With optB86b-vdW, we obtain for a neutral missing sulfur atom (V_S) (site 8 of 9) in a sheet of ordered W₀.₄Mo₀.₆S₁.₈Se₀.₂ (30-atom supercell) (remark: doubtful) an ionization energy of 5.71 eV.